1. NiAgTe2 (R-3m): r²SCAN N(EF) with SOC 0.49 per eV per atom
2. Bi2SnLa4Te (I-4m2): r2SCAN+rVV10 N(EF) with SOC 0.15 per eV per atom
3. VTaS4 (P2/m): r2SCAN+rVV10 N(EF) with SOC 0.30 per eV per atom, E_coh with spin-orbit coupling 5.31 eV atom⁻¹
4. InTi4Hf (Cmmm): r²SCAN N(EF) with SOC 0.92 per eV per atom